[DFT (r2SCAN)] BaB2SnO6 (R-3): enthalpy of formation = -2.6 eV/atom
[DFT (LDA)] Hf2Co (I4/mcm): wavenumber of the lowest-lying optical phonon at the Brillouin zone centre (negative if imaginary) = 69.00 cm⁻¹
[SCAN+rVV10] CeFeGe3 (I4mm), at 5 GPa: volume = 17 Å³/atom
[PET-MAD-S 1.6 (machine-learned potential)] Sn9Si (R3m), +1% biaxial strain in the (0001) plane (remark: without LO-TO splitting): highest optical phonon frequency at Γ = 311 cm⁻¹
[DFT (PBEsol)] KSrBiI6 (P312): bulk elastic modulus = 10 GPa
[PET-OMat-S (machine-learned potential)] ZrTi3C2 (Pm): enthalpy of formation = -0.6 eV/atom
[DFT (r2SCAN)] Sc3Ni6Zn2In (Immm): volumetric mass density = 7.267 g/cm³, mean nearest-neighbour (NN) spacing = 2.574 Å, unit cell dimension a = 4.287 Å, lattice constant b = 6.073 Å, unit-cell parameter c = 12.86 Å, mean nearest-neighbour (NN) distance of indium for a coordination number of 8 = 2.692 Å
[hybrid DFT (HSE06)] PdPtSi2 (Pmn21), on the lattice of CoPtSi2: electronic DOS in a window of about ±0.2 eV centered on the Fermi energy = 0.170 states/eV per atom
[PBEsol+SOC] TaRh (Pmma): volume = 15 Å³/atom
[r²SCAN+SOC] Sc2ZnIn (P4/mmm): volume = 20 Å³/atom
[optB86b-vdW] AlSn3Cu2 (Fmm2): volume = 19 Å³/atom
[PET-OMAD-S (machine-learned potential)] LuAlO3 (P2_1/m) (remark: without LO-TO splitting): highest optical phonon frequency at Γ = 752 cm⁻¹
[r²SCAN+rVV10] SrN6 (Fddd), at 5 GPa: volume = 13 Å³/atom
[DFT (r2SCAN)] Ti2PdAu3 (P4mm) (remark: without LO-TO splitting): highest optical phonon frequency at Γ = 262 cm⁻¹
[DFT (PBEsol)] Sc2ZrAl6 (P6/mmm): volume = 18 Å³/atom
[r²SCAN-L] CrWMo2Pt8 (I4/mmm): enthalpy of formation = -0.3 eV/atom
[DFT (PBEsol)] BaVSbO6 (P312): average electron effective mass = 0.92 m₀
[PET-OMat-S (machine-learned potential)] RbPbIrH6 (P3m1): volume = 16 Å³/atom
[HSE12] Li5AgCu4 (Cmmm): volume = 14 Å³/atom
[r²SCAN-L] SrHfO3 (Cmcm), +3% biaxial strain in the (001) plane, other dimensions held: E_strain = 22.50 meV per atom, direction-averaged in-plane stress σ_ip (positive for tension) = 8.965 GPa
[DFT (r2SCAN)] Na2LiGaI4 (I4/mmm): average electron effective mass = 0.28 m₀
[LAK] InGa3P2Bi2 (Pm): calculated VBM–CBM gap = 0.0 eV
[mTASK] Rb4AuI2Cl (P2/m) (remark: doubtful): average electron effective mass = 0.97 m₀
[hybrid DFT (HSE06)] RhIr2Al4 (R-3m), on the lattice of RhCo2Al4: electronic DOS in a window of about ±0.2 eV centered on the Fermi energy = 0.324 states/eV per atom
[rVV10] SrCaBi4O8 (Cm), -1.2% biaxial strain in the (100) plane: volume = 18 Å³/atom
[AK13] InAlS2 (C2/c): average electron effective mass = 0.24 m₀
[hybrid DFT (HSE06)] V3Zn6Al2Ga (C2/m), -2.25% biaxial strain in the (001) plane, other dimensions held: calculated VBM–CBM gap = 0.0 eV
[DFT (r2SCAN)] MoBiAs (C2/m): volume = 23 Å³/atom
[DFT (r2SCAN)] BaCa (P63/mmc): enthalpy of formation = 0.1 eV/atom
[DFT (r2SCAN)] GeSi (P4/nmm), on the lattice of PdSi: electronic DOS in a window of about ±0.4 eV centered on the Fermi energy = 0.341 states/eV per atom
[DFT (r2SCAN)] CsPdCl3 (C2/m), on the lattice of CsPdBr3: calculated VBM–CBM gap = 1.8 eV
[DFT (PBEsol)] Ru4RhAg (P-6m2): elastic stiffness c33 = 444.6 GPa, elastic stiffness c44 = 75.38 GPa, directionally averaged bare plasma frequency = 6.529 eV, bare in-plane plasma frequency ω_p,ab = 7.252 eV, Drude plasma energy ħω_p along the c axis = 4.766 eV, ρ × λ (directional average) = 6.394 10⁻¹⁶ Ω m²